First-principles data

optB88-vdW//rev-vdW-DF2 run on additional H adatom on Rh(111) already carrying 5.1 H atoms/nm², lateral cell area: 1.57 nm² (remark: the same calculation in rev-vdW-DF2 missed its lab check on clean surfaces; the clean surface's cell may differ in width) finished: adsorption energy relative to that on the clean surface (positive = destabilized) = 0.02 eV
optB88-vdW//rev-vdW-DF2 run on dissociation of adsorbed CH3CH2C into adsorbed CH3CHC and H on Mo(110) (remark: not checked against measurements) finished: ΔEr (each adsorbed species calculated separately) = -0.11 eV
LC-ωPBE-D3(BJ)/SMD//B3LYP-D4 run on Si(OSiH3)3–OH + H2O (aqueous Si–O cleavage assisted by H3PO4, SiO2 cluster model), 3 additional explicit H₂O, etchant at 1 mol L⁻¹, alternative pathway (associative) rather than the lowest found (remark: this method missed its lab check) finished: activation free energy at 25 °C (largest rise from the reactants or any earlier minimum) = 74.3 kJ/mol
LDA run on AlN, layered hexagonal, buckling suppressed by constraint, Nd dopant on 16.7% of cation sites, relaxed lattice parameters and positions (zero stress), one Al40Nd8N48 SQS, no configurational averaging (remark: not checked against measurements) finished: relative energy (wurtzite phase = 0) = 255.7 meV per formula unit
HSE06//r²SCAN+rVV10 run on reconstructed fluorinated monoclinic HfO2(-111) surface bearing F, after replacement of 1.5 O atoms per nm² with 2 F each, A = 1.31 nm² per surface cell (remark: a rebuilt layer, which a real surface needn't reach) finished: vacuum-referenced VBM of the slab's upper half = -11.10 eV, lowest empty level of the top half of the slab, measured from vacuum = -4.30 eV
r²SCAN run on low-density amorphous InGaZnO4 (5.24 g/cm³), Ga atom (bonded to 4 O; 3.76 Å from the defect) at interstitial H (charge -1; as H on metal; nearest metals Zn at 1.8 Å, In at 1.9 Å, In at 2.8 Å, Ga at 2.8 Å and In at 3.1 Å) (remark: not checked against measurements; a learned potential made the glass; usually not the lowest form at this charge; without the cell's charged background, about 0.2 eV higher per unit of positive charge; with the core hole its sign may differ) finished: initial-state Ga 1s core-level binding energy shift relative to the Ga average in the defect-free film = -0.03 eV, initial-state Ga 1s core-level binding energy shift relative to the same atom in the defect-free structure = 0.11 eV
PBEsol on r²SCAN geometries run on additional cobalt atom in the amorphous Al2O3 matrix, lowest-energy site per supercell, averaged over supercells (remark: not checked against measurements; a learned potential made the glass) finished: (+2/+1) thermodynamic transition level above the valence band edge = 1.95 eV
RPBE run on isolated Ir adatom at an Mn-alloyed B-type step edge on Ir(111) (Mn in alternate edge sites) (remark: the adatom is metastable, as it's lower once it enters or rearranges the surface; the added element's arrangement is assumed) finished: step-foot site energy referenced to the terrace = -0.831 eV
PBE0-D3(BJ) run on gas-phase reaction Se(OtBu)2 + H2O → Se(OH)(OtBu) + tBuOH (remark: not checked against measurements; the barrier from the reactants' complex may be much higher) finished: ΔH‡ (298 K), one step, relative to separated reactants = 125.2 kJ/mol, entropy of activation at 298 K and 1 bar (elementary step, from separated reactants) = -154 J/(mol K)
ωB97X-D3(BJ) run on gaseous MgMe(OH)⁻, doublet, anion of: hydroxo(methyl)magnesium finished: r(Mg-C) = 2.136 angstrom, r(Mg-O) = 1.873 angstrom, C–Mg–O angle = 128 °
binary-encounter-Bethe (BEB) theory on Hartree-Fock orbitals with an ωB97M-V threshold run on gaseous BCl2(SMe), name: dichloro(methanethiolato)borane (remark: not checked against measurements) finished: total electron ionization cross section at 70 eV = 13.8 Å², total electron ionization cross section at 100 eV = 13.2 Å², total electron ionization cross section at 200 eV = 10.2 Å², total electron ionization cross section at 500 eV = 5.87 Å², total electron ionization cross section at 1000 eV = 3.53 Å²
HISS + one-dimensional multiphonon theory with HSE06 coupling run on alpha-Al2O3 in R-3c, Ru_{Al} center, overall spin moment 1 μB when the defect charge is -2, 2 μB when it is -3, metastable arrangement when it is -2 (remark: one charge is never the lowest (negative U); the carrier changes its orbital on the way; other routes probably dominate; such values missed their lab check badly, and real capture can be far faster) finished: electron capture cross-section σn at 300 K via direct multiphonon emission, defect charge q = -2 before capture = 2.3e-23 cm²
HSE06-D3(BJ)//r²SCAN+rVV10 run on α-cristobalite SiO2(101) with 4.9 single silanols per nm², etch step (*O)2GeF2 + H2O(g) → (*O)GeF2(OH) + *OH (H2O breaking the Ge-O back bond; once the site has reacted with 1 HF; Ge in place of the reacting Si atom), 1.63 nm² cell (remark: not checked against measurements) finished: reactant adsorption energy (negative if bound) = -0.44 eV, product energy relative to the separated reactants = -0.01 eV, reaction energy ΔE at the best site identified (product minus isolated reactants) = -0.29 eV
PBEsol run on polar orthorhombic (Pca21) HfO2 with Te on 6.25% of the cation sites, stress-free, one quasi-random Hf30Te2O64 cell (remark: not checked against measurements) finished: cell length a = 5.251 angstrom, cell length b = 5.036 angstrom, c-axis lattice parameter = 5.054 angstrom
TASK on r²SCAN+rVV10 geometries run on ferroelectric Pca2_1 HfO2(001) film sandwiched between Re(0001) electrodes under short-circuit conditions, abrupt-interface single-domain slab with 8 cation planes, film lattice imposed in plane on hcp Re, zero of polarization at cubic fluorite (remark: the same calculation in HSE06 missed its lab check; the electrode is strained by up to 5.3%) finished: EC − EF at the interface that the polarisation points away from = 2.01 eV, electron barrier height for polarization directed toward the interface = 3.18 eV, depth of the valence-band maximum below the electrode Fermi level (P away from the interface) = 3.90 eV, hole Schottky barrier height with polarization pointing toward the interface = 2.74 eV
PBEsol run on Al-substituted polar orthorhombic Hf0.5Zr0.5O2 with Al on 12.5% of cation sites and 3.12% of the O sites vacant to compensate it, zero external stress, one Hf14Zr14Al4O62 SQS supercell, one domain, index 1 for the long axis and 3 for the polar axis, pointing along P relative to fluorite (remark: not checked against measurements; a more distorted form of the stress-free polar phase is lower; linear only in small strains) finished: effective piezoelectric coefficient d33,f of a clamped film along c = -8.03 pm/V
HSE06 run on Si(001) surface covered with Si4O5N2, Si dangling bond (backed by three Si, a model of the Pb1 centre) near the interface, distance from interface 2 into the Si: 1.1 Å (remark: one site in one model) finished: total spin magnetization in charge state +1 = 0.00 μ_B, nearest-neighbor distance of the Si atom, to Si, charge state +1 = 2.273 angstrom, intrinsic atomic orbital (IAO) partial charge of Si in charge state +1 = 0.18 e
dielectric-dependent range-separated hybrid r²SCAN run on Nb_W–V_S complex in free-standing monolayer 2H-WS2 (remark: a charge is only barely stable) finished: charge state with the lowest formation energy at midgap EF = -1 e, q_max (stable charge states) = 1 e, most negative stable charge state = -1 e
r²SCAN+rVV10 run on amorphous organosilica (SiCOH) with a quarter of its siloxane linkages replaced by Si-CH2-Si (represented by Si32C16O48H32), reaction Si-O + HBr → Si-Br + H-O of one molecule with one Si-O bond, one bond chosen for a low TS, 1.63 Å long, coordination 3 O + 1 C at the attacked Si and 2 Si at the leaving O, angle at that O 130° (remark: the glass is a bond-switching model) finished: ZPE correction to the energy of the reactant complex (relative to the isolated molecule and pristine glass) = 0.04 eV
HSE06 (relaxed in HSE06) run on an interstitial O2 molecule in amorphous In-Ga oxide (In:Ga = 2:1), at a site beside a void where it rests at charge 0 as a triplet O2 molecule, with O bonded to In at 2.40 Å, and O bonded to In at 2.63 Å, Fermi level at the conduction band minimum, against O2 gas (remark: a learned potential made the glass; not checked against measurements, and a related check on crystals missed; without dispersion; one site in one model) finished: defect formation energy, q = -1 = 0.17 eV, defect formation energy, q = -2 = -0.16 eV
r²SCAN run on Pca2₁ HfO2 with an uncompensated oxygen-vacancy concentration of 3.12% of the O sublattice, +2% biaxially strained single-domain (111) film, Hf32O62 cell, axes 1 and 3 along the long axis and the fluorite-referenced polarization, respectively (remark: not checked against measurements) finished: second-order elastic constant C11 = 302 GPa, second-order elastic constant C22 = 380 GPa, second-order elastic constant C33 = 368 GPa, second-order elastic constant C23 = 111 GPa, second-order elastic constant C13 = 75 GPa, second-order elastic constant C12 = 105 GPa
r²SCAN run on a-In–Ga–Zn–O with cation ratio In:Ga:Zn = 1:3:6, Ga atom (bonded to 4 O; 2.76 Å from the defect) at an O vacancy holding one H (charge -1; as H on metal; the missing O was bonded to 2 Ga and 1 Zn; nearest metals Ga at 1.8 Å, Zn at 2.0 Å, Ga at 2.4 Å, Zn at 2.5 Å and Zn at 3.1 Å) (remark: such values missed their lab check; a learned potential made the glass; it may ionize in a larger cell; metals trap two of the electrons, and in HSE06 such forms are almost never as stable as charge +1) finished: NQCC C_Q for Ga-71 = -15.5 MHz, η (EFG) = 0.83
HSE06-D3(BJ)//r²SCAN+rVV10 run on beta-Si3N4 (0001) surface, 6.0 NH2/nm² + 6.0 NH/nm², reaction N-Hf(NEtMe)3* + NH3 + NH3 → N-Hf(NH2)(NEtMe)2* + HNEtMe + NH3 (co-reactant's ligand exchange; following N-H* + Hf(NEtMe)4 → N-Hf(NEtMe)3* + HNEtMe; the grafted Hf is bonded to one NH and one NH2 of the surface), lateral cell area of 1.50 nm² (remark: r2SCAN+rVV10 missed its lab check on barriers) finished: activation barrier relative to the adsorbed state = 0.99 eV, saddle-point energy relative to the separated reactants = 0.10 eV, Eb,rev referenced to the adsorbed products = 0.56 eV, Ea,overall incl. desorption (largest energy increase from any state to a later one) = 1.12 eV
r²SCAN+rVV10 run on polar orthorhombic (Pca21) HfO2 with Ca on 3.12% of the cation sites and compensating vacancies on 1.56% of the O sites, (111) film at -3% biaxial strain, one quasi-random Hf31CaO63 cell, uniform polarization reversal with the polar and spacer layers swapping roles finished: cell volume per cation at the saddle point = 32.94 Å^3, calculated band gap Eg (at the transition state) = 4.27 eV